{"compound": "La2Sn5", "space_group": "Cmmm", "method": "r²SCAN", "interband ε2 (0.5 eV)": 121, "interband ε2 (0.75 eV)": 66, "interband ε2 (1 eV)": 51, "interband ε2 (1.25 eV)": 39, "interband ε2 (1.5 eV)": 29, "interband ε2 (2 eV)": 22}
{"compound": "La4GeTe3", "space_group": "Cmmm", "method": "r2SCAN+rVV10", "interband ε2 (3 eV)": 5.3, "interband ε2 (5 eV)": 9.2}
{"compound": "Ag3Al5", "space_group": "Amm2", "method": "r²SCAN", "interband ε2 (3 eV)": 11, "interband ε2 (5 eV)": 2.7}
{"compound": "PdInSn", "space_group": "Fmmm", "method": "r²SCAN", "interband ε2 (3 eV)": 12, "interband ε2 (5 eV)": 6.2}
{"compound": "Zr3Ir2In3", "space_group": "P-62m", "method": "r²SCAN", "interband ε2 (0.5 eV)": 39, "interband ε2 (0.75 eV)": 46, "interband ε2 (1 eV)": 54, "interband ε2 (1.25 eV)": 37, "interband ε2 (1.5 eV)": 30, "interband ε2 (2 eV)": 27}
{"compound": "CaIr2GaP", "space_group": "P4/nmm, No. 129", "method": "r²SCAN", "interband ε2 (3 eV)": 12, "interband ε2 (5 eV)": 6.8}
{"compound": "CaRuRhGe2", "space_group": "I-4m2, No. 119", "method": "r²SCAN", "interband ε2 (0.5 eV)": 22, "interband ε2 (0.75 eV)": 15, "interband ε2 (1 eV)": 16, "interband ε2 (1.25 eV)": 17, "interband ε2 (1.5 eV)": 18, "interband ε2 (2 eV)": 17}
{"compound": "Ba3Zn3In8", "space_group": "Immm, No. 71", "method": "r²SCAN", "interband ε2 (3 eV)": 12, "interband ε2 (5 eV)": 3.7}
{"compound": "Ca2La2Ru", "space_group": "P4/mmm, No. 123", "method": "r²SCAN", "interband ε2 (3 eV)": 7.8, "interband ε2 (5 eV)": 4.3}
{"compound": "VWCr", "space_group": "I4mm, No. 107", "method": "r²SCAN", "interband ε2 (3 eV)": 22, "interband ε2 (5 eV)": 18}
{"compound": "NaCaPt2P2", "space_group": "Pmc2_1, No. 26", "method": "r²SCAN", "interband ε2 (3 eV)": 11, "interband ε2 (5 eV)": 6.2}
{"compound": "Nb2Se", "space_group": "P4/nmm, No. 129", "method": "r2SCAN+rVV10", "interband ε2 (0.5 eV)": 57, "interband ε2 (0.75 eV)": 40, "interband ε2 (1 eV)": 41, "interband ε2 (1.25 eV)": 41, "interband ε2 (1.5 eV)": 28, "interband ε2 (2 eV)": 18}
{"compound": "ScRuCuGa", "space_group": "F-43m, No. 216", "method": "r²SCAN", "interband ε2 (0.5 eV)": 43, "interband ε2 (0.75 eV)": 55, "interband ε2 (1 eV)": 30, "interband ε2 (1.25 eV)": 12, "interband ε2 (1.5 eV)": 12, "interband ε2 (2 eV)": 12}
{"compound": "Ni3CuC", "space_group": "Pm-3m, No. 221", "method": "r²SCAN", "interband ε2 (0.5 eV)": 60, "interband ε2 (0.75 eV)": 76, "interband ε2 (1 eV)": 51, "interband ε2 (1.25 eV)": 30, "interband ε2 (1.5 eV)": 19, "interband ε2 (2 eV)": 18}
{"compound": "MgIrGe2", "space_group": "Cmcm", "method": "r²SCAN", "interband ε2 (0.5 eV)": 27, "interband ε2 (0.75 eV)": 37, "interband ε2 (1 eV)": 23, "interband ε2 (1.25 eV)": 18, "interband ε2 (1.5 eV)": 18, "interband ε2 (2 eV)": 19}
{"compound": "V4C2PS", "space_group": "P-6m2", "method": "r²SCAN", "interband ε2 (3 eV)": 9.7, "interband ε2 (5 eV)": 13}
{"compound": "Sr2Rh3PdGa4", "space_group": "P-4m2, No. 115", "method": "r²SCAN", "interband ε2 (3 eV)": 8.5, "interband ε2 (5 eV)": 3.5}
{"compound": "Ti6ZnGa2", "space_group": "C2/m", "method": "r²SCAN", "interband ε2 (3 eV)": 15, "interband ε2 (5 eV)": 7.2}
{"compound": "Sc6Ag5Al", "space_group": "Cmmm, No. 65", "method": "r²SCAN", "interband ε2 (3 eV)": 8.0, "interband ε2 (5 eV)": 7.1}
{"compound": "Ca2LaPt2", "space_group": "P2_1/m, No. 11", "method": "r²SCAN", "interband ε2 (0.5 eV)": 51, "interband ε2 (0.75 eV)": 44, "interband ε2 (1 eV)": 28, "interband ε2 (1.25 eV)": 20, "interband ε2 (1.5 eV)": 17, "interband ε2 (2 eV)": 11}
{"compound": "LaRhAu", "space_group": "P2_1/c, No. 14", "method": "r²SCAN", "interband ε2 (0.5 eV)": 47, "interband ε2 (0.75 eV)": 29, "interband ε2 (1 eV)": 28, "interband ε2 (1.25 eV)": 26, "interband ε2 (1.5 eV)": 24, "interband ε2 (2 eV)": 22}
{"compound": "La2YScTe4", "space_group": "P2/m", "method": "r2SCAN+rVV10", "interband ε2 (0.5 eV)": 16, "interband ε2 (0.75 eV)": 5.2, "interband ε2 (1 eV)": 3.7, "interband ε2 (1.25 eV)": 3.3, "interband ε2 (1.5 eV)": 3.1, "interband ε2 (2 eV)": 3.1}
{"compound": "Ba2AgAu4Sn3", "space_group": "P-4m2", "method": "r²SCAN", "interband ε2 (0.5 eV)": 67, "interband ε2 (0.75 eV)": 31, "interband ε2 (1 eV)": 20, "interband ε2 (1.25 eV)": 17, "interband ε2 (1.5 eV)": 19, "interband ε2 (2 eV)": 21}
{"compound": "HfRh4Zn3", "space_group": "R-3m", "method": "r²SCAN", "interband ε2 (0.5 eV)": 51, "interband ε2 (0.75 eV)": 27, "interband ε2 (1 eV)": 22, "interband ε2 (1.25 eV)": 23, "interband ε2 (1.5 eV)": 21, "interband ε2 (2 eV)": 21}